First-principles data

Ba3SrSn4O12 (Pmm2, orthorhombic) by HSEsol (remark: doubtful: it includes the strain energy of another functional's geometry) → enthalpy of mixing ΔH_mix from the Imma end members SrSnO3 and BaSnO3 9.757 meV per atom